Formula; System; Theory; Mean bond length from Ce to the ligand's O on N [Å]; Average cerium–water bond length [Å]; nHB donated to outer-shell waters; Number of solute–outer water hydrogen bonds with the solute as acceptor
aqueous [Ce(NH2OH)(H2O)7]³⁺; "dodecahedral, doublet, ligand bound by 1 O on N, protonated at amine N; ligand, in any protonation state: hydroxylamine"; B3LYP-D4/C-PCM with 12 explicit outer waters; 2.424; 2.597; 14; 4